Computed values

Crystal & Symmetry & Theory & Result \\
\hline
Tb4FeGa12 & Im-3m & r²SCAN & partial DOS of Tb 5d states at E$_F$ per eV and Tb atom 0.24; partial DOS of Fe 3d states at E$_F$ per eV and Fe atom 0.73; partial DOS of Ga 4s states at E$_F$ per eV and Ga atom 0.051; partial DOS of Ga 4p states at E$_F$ per eV and Ga atom 0.14 \\
Ca2AlTiSi2O9F & P1 & r²SCAN & mean atomic volume 11.2 A^3/atom \\
tetragonal Fe$_2$ZrSc & P4/mmm & r²SCAN & average interband ε₂ between 800 and 2500 nm 24 \\
rhombohedral Zn$_{15}$Ag$_2$Sr$_2$ & R$\bar{3}$m & r²SCAN & bandwidth of hyperbolic dispersion 0.00 eV; average interband ε₂ between 800 and 2500 nm 57 \\
triclinic Bi$_2$K$_2$SeS$_3$ & P1 & r2SCAN+rVV10 & zz component of the Se electric-field-gradient tensor in its principal axis system 24.7 ×10²¹ V/m²; Se quadrupolar asymmetry parameter η$_Q$ 0.93 \\
SrIr6SiSb3 & P-6m2 & r²SCAN & R(450 nm) 52 %; R(550 nm) 49 %; R(633 nm) 49 %; R(650 nm) 49 % \\
rhombohedral CoTi$_4$P$_6$O$_{24}$ & R$\bar{3}$ & r2SCAN+U & Co local moment 2.69 μ_B \\
tetragonal Rh$_4$Mn$_3$Ta & P4/mmm & r²SCAN & absorption cross section per unit volume of a small sphere in water from 400 to 700 nm 12 μm²/μm³; absorption cross section per unit volume of a small sphere in water from 700 to 1350 nm 3.1 μm²/μm³ \\
orthorhombic ordered Ba$_{0.5}$Sr$_{0.5}$Mg$_3$ & Amm2 & r²SCAN & average QTAIM charge of Ba 0.95 e; average QTAIM charge of Sr 1.23 e; average QTAIM charge of Mg -0.36 e \\
rhombohedral Ag$_{16}$MgSr$_2$ & R3m & r²SCAN & density of states at the Fermi level 0.33 per eV per atom \\
tetragonal MnMg$_4$Te$_4$Se & I$\bar{4}$ & r2SCAN+rVV10 & average Bader volume of Mg 7.4 Å^3; average Bader volume of Mn 17.2 Å^3; average Bader volume of Te 54.7 Å^3; average Bader volume of Se 48.0 Å^3 \\
monoclinic Be$_2$NaAsH$_2$ & P2$_1$/m & r²SCAN & mean atomic volume 13.7 A^3/atom \\
orthorhombic PdY$_4$Ge$_3$ & Pmm2 & r²SCAN & resistivity–mean free path product along the worst axis 51.9 ×10⁻¹⁶ Ω m² \\
monoclinic Ga$_8$Ag$_2$Pd$_3$ & P2/m & r²SCAN & partial DOS of Pd 4d states at E$_F$ per eV and Pd atom 0.21; partial DOS of Ag 4d states at E$_F$ per eV and Ag atom 0.061; partial DOS of Ga 4s states at E$_F$ per eV and Ga atom 0.089; partial DOS of Ga 4p states at E$_F$ per eV and Ga atom 0.27 \\
Nb5Au4Si4 & I4/m & r²SCAN & density of states at the Fermi level 0.41 per eV per atom \\
triclinic C$_{18}$H$_{14}$N$_2$O$_3$S & P$\bar{1}$ & r2SCAN+rVV10 & n(N 2p) per atom summed over filled states 2.7; nitrogen 2p band centre (filled states only, valence band top at zero) -6.47 eV; n(S 3p) per atom summed over filled states 1.4; sulfur 3p band centre (filled states only, valence band top at zero) -8.35 eV \\
tetragonal ordered Mg$_{0.5}$Zn$_{0.5}$Ag & I$\bar{4}$m2 & r²SCAN & bare conduction-electron plasma energy E$_p$ 7.37 eV; smallest eigenvalue of the unscreened plasma frequency tensor 5.88 eV; lowest plasmon energy ħω_pl 8.70 eV; plasmonic figure of merit −ε′/ε″ at 633 nm 1.2; total solar absorptance of an opaque surface 21 %; daylight transmission at 10 nm thickness 23 % \\
monoclinic Rh$_3$Ni$_2$V$_4$ & C2/m & r²SCAN & theoretical bandgap energy 0.00 eV \\
cubic AgRhMg$_2$ & Fm$\bar{3}$m & r²SCAN & real dielectric function ε$_1$(633 nm) -9.8; ε″(633 nm) 10 \\
orthorhombic BeRa$_2$Sb$_2$ & Ibam & r2SCAN+rVV10 & average QTAIM charge of Ra 1.31 e; average QTAIM charge of Be 1.31 e; average QTAIM charge of Sb -1.97 e \\
orthorhombic Cu$_2$PdMn & Pmmn & r²SCAN & partial DOS of Mn 3d states at E$_F$ per eV and Mn atom 0.34; partial DOS of Pd 4d states at E$_F$ per eV and Pd atom 0.19; partial DOS of Cu 3d states at E$_F$ per eV and Cu atom 0.10 \\
tetragonal AuNi$_2$La$_5$ & I4/mcm & r²SCAN & Ni local moment 0.09 μ_B; Au local moment 0.03 μ_B \\
tetragonal Ni$_2$MnMgC & P4/mmm & r²SCAN & average QTAIM charge of Mg 1.57 e; average QTAIM charge of Mn 0.39 e; average QTAIM charge of Ni -0.32 e; average QTAIM charge of C -1.32 e \\
hexagonal AuNb$_4$GeC$_2$ & P$\bar{6}$m2 & r²SCAN & bare conduction-electron plasma energy E$_p$ 3.59 eV; smallest eigenvalue of the unscreened plasma frequency tensor 2.79 eV; lowest plasmon energy ħω_pl 19.26 eV; plasmonic figure of merit −ε′/ε″ at 633 nm 0.06; total solar absorptance of an opaque surface 41 %; daylight transmission at 10 nm thickness 26 % \\
orthorhombic Al$_2$GeO$_4$ & Ama2 & r²SCAN & n(Al 3p) per atom summed over filled states 0.7; aluminum 3p band centre (filled states only, valence band top at zero) -4.10 eV; n(Ge 4s) per atom summed over filled states 1.5; germanium 4s band centre (filled states only, valence band top at zero) -4.25 eV; n(Ge 4p) per atom summed over filled states 1.2; germanium 4p band centre (filled states only, valence band top at zero) -2.82 eV \\
tetragonal ZnCuTi$_6$ & P4/mmm & r²SCAN & magnetic moment 0.00 μB per atom \\
Heusler Pd$_2$YSb & - & r²SCAN & average Bader volume of Y 14.2 Å^3; average Bader volume of Pd 20.0 Å^3; average Bader volume of Sb 23.5 Å^3 \\
triclinic In$_2$MgS$_4$ & P$\bar{1}$ & r2SCAN+rVV10 & hole effective mass m$_h$* at 8° from [010] 1.1 m₀; valence-band hole effective mass at an angle of 8° to a 1.5 m₀; out-of-plane hole effective mass (⊥ ab) 31 m₀ \\
monoclinic V$_2$ZrTe$_6$ & C2/m & r2SCAN+rVV10 & average Bader volume of Zr 14.6 Å^3; average Bader volume of V 11.8 Å^3; average Bader volume of Te 34.9 Å^3 \\
monoclinic Y$_2$C$_2$F & C2/c & r²SCAN & real dielectric function ε$_1$(633 nm) 2.3; ε″(633 nm) 6.1 \\
trigonal Ir$_2$Ba$_5$O$_9$ & P321 & r²SCAN & magnetic moment 0.00 μB per atom \\
rhombohedral NiCo$_3$Hf$_2$ & R$\bar{3}$m & r²SCAN & minimum Co–Co interatomic distance 2.40 angstrom; distance between the nearest cobalt and nickel atoms 2.48 angstrom; distance between the nearest hafnium and cobalt atoms 2.82 angstrom \\